monoclinic SrSb2 (010) (space group P21/m, No. 11), 13.0 Å thick film | PBEsol | electronic density of states near the Fermi level (within about 0.2 eV): 0.351 states/eV per atom
tetragonal Ti2TaMo3 (110) (space group P4mm, No. 99), 8.9 Å thick film | r2SCAN+SOC | electronic density of states near the Fermi level (within about 0.2 eV): 0.931 states/eV per atom
Nb2Ru, (001)-oriented film, approximately 10 Å thick, with V on the outermost Nb sites | r2SCAN | electronic density of states near the Fermi level (within about 0.2 eV): 0.802 states/eV per atom | near-EF spin polarization: 58.03 % | largest atomic spin magnetic moment: 2.301 μ_B
trigonal PtAg2 (10-11) (space group P-3m1, No. 164), 11.4 Å thick film | MGGAC | electronic density of states near the Fermi level (within about 0.2 eV): 0.362 states/eV per atom
tetragonal PdAl4Si (110) (space group I41/amd, No. 141), 6.3 Å thick film | PBEsol | electronic density of states near the Fermi level (within about 0.2 eV): 0.369 states/eV per atom
orthorhombic TiCoGe (100) (space group Pnma, No. 62), 12.3 Å thick film | HSE06 | electronic density of states near the Fermi level (within about 0.2 eV): 0.231 states/eV per atom
orthorhombic La2RuFeSi4 (010) (space group Amm2, No. 38), 6.3 Å thick film | PBEsol | electronic density of states near the Fermi level (within about 0.2 eV): 0.825 states/eV per atom | near-EF spin polarization: -15.80 % | largest atomic spin magnetic moment: 1.576 μ_B
tetragonal MnFeSn4 (100) (space group I422, No. 97), 9.7 Å thick film | PBEsol | electronic density of states near the Fermi level (within about 0.2 eV): 0.854 states/eV per atom | near-EF spin polarization: -35.28 % | largest atomic spin magnetic moment: 3.130 μ_B
orthorhombic SrCa2In2Ge (010) (space group Cmcm, No. 63), 11.7 Å thick film | HSE06 | electronic density of states near the Fermi level (within about 0.2 eV): 0.311 states/eV per atom
monoclinic Mn3Ga2Al2 (100) (space group C2/m, No. 12), 8.1 Å thick film | LDA | electronic density of states near the Fermi level (within about 0.2 eV): 0.721 states/eV per atom | near-EF spin polarization: -37.86 % | largest atomic spin magnetic moment: 3.606 μ_B
monoclinic Fe4Pt2Pd3 (100) (space group C2/m, No. 12), 8.0 Å thick film | HSE12s | electronic density of states near the Fermi level (within about 0.2 eV): 0.297 states/eV per atom | near-EF spin polarization: -17.09 % | largest atomic spin magnetic moment: 3.667 μ_B
tetragonal Au2CuIn (space group I4/mmm, No. 139) | PBEsol | electronic density of states near the Fermi level (within about 0.2 eV): 0.277 states/eV per atom | average vF: 13.24 10⁵ m/s | Hill shear modulus: 19.54 GPa | Young's modulus (Voigt–Reuss–Hill average): 55.98 GPa | single-crystal elastic constant C11: 155.4 GPa | single-crystal elastic constant C12: 120.2 GPa
orthorhombic Hf6In5Sb (010) (space group Cmmm, No. 65), 19.8 Å thick film | AM05 | electronic density of states near the Fermi level (within about 0.2 eV): 0.659 states/eV per atom
tetragonal Bi2CuO4 (space group I4/mmm, No. 139) | r2SCAN+SOC | electronic density of states near the Fermi level (within about 0.2 eV): 0.125 states/eV per atom
LaPtPdIn (space group R3m), (11-20) surface, 9.2 Å film | r2SCAN+SOC | electronic density of states near the Fermi level (within about 0.2 eV): 0.582 states/eV per atom
cubic MgScCu2 (space group Fm-3m, No. 225) | HSE06 | electronic density of states near the Fermi level (within about 0.2 eV): 0.541 states/eV per atom | average vF: 6.144 10⁵ m/s
VSnS4 (space group Pmn21), sheet, 2 layers | BEEF-vdW (remark: doubtful: the cells may differ in a second way, such as a distortion that only some of them made, so their differences needn't come from the stated change) | electronic density of states near the Fermi level (within about 0.2 eV): 0.393 states/eV per atom
tetragonal NiAl4 (110) (space group I4/mmm, No. 139), 7.8 Å thick film | optB86b-vdW (remark: doubtful) | electronic density of states near the Fermi level (within about 0.2 eV): 0.570 states/eV per atom
TaMo6 (space group R-3m), (0001) surface, 12.7 Å film | PBEsol | electronic density of states near the Fermi level (within about 0.2 eV): 0.945 states/eV per atom
Hf6AgSb2 (space group P-62m), (10-10) surface, 20.0 Å film | HSE06 | electronic density of states near the Fermi level (within about 0.2 eV): 0.570 states/eV per atom
tetragonal TiNbMnRu (space group P4mm, No. 99) | HSE06 | electronic density of states near the Fermi level (within about 0.2 eV): 0.216 states/eV per atom
monoclinic PdBr3 (space group C2/m, No. 12), ultrathin sheet, 2-layer slab | r2SCAN+D3(BJ) (remark: doubtful: the cells may differ in a second way, such as a distortion that only some of them made, so their differences needn't come from the stated change) | electronic density of states near the Fermi level (within about 0.2 eV): 0.806 states/eV per atom
Zr2BN (space group Cmcm), (001) surface, 12.7 Å film | HISS | electronic density of states near the Fermi level (within about 0.2 eV): 0.267 states/eV per atom
monoclinic LaCoC (001) (space group P21/c, No. 14), 11.1 Å thick film | BLYP | electronic density of states near the Fermi level (within about 0.2 eV): 0.728 states/eV per atom